DFT-r2SCAN run on MoRuNi(100) surface (#12), 9.3 Å film finished: E_vac − EF = 4.41 eV
DFT-PBEsol run on PtZnGa2Al2(010) surface (#160), 8.4 Å film finished: E_vac − EF = 4.47 eV